First-principles data

- Ba3LaO4 (space group C2/m), (31-1) surface: r2SCAN meta-GGA surface energy σ 0.44 J/m²
- LuScO2 (space group R-3m), (01-12) surface: r2SCAN meta-GGA (remark: on (01−12), next to Sc) H2 dissociation barrier relative to the adsorbed molecule at the r2SCAN level 0.00 eV, H2 dissociation TS energy (r2SCAN) -0.19 eV
- BaAl2Si2O8 (space group P-3): r²SCAN+U, at the ground state's structure estimated depth of the Ce³⁺ 5d level below the conduction band edge 1.68 eV
- TeSe2 (space group C2, no. 5): r²SCAN+rVV10 interchain E_b 154 meV/Å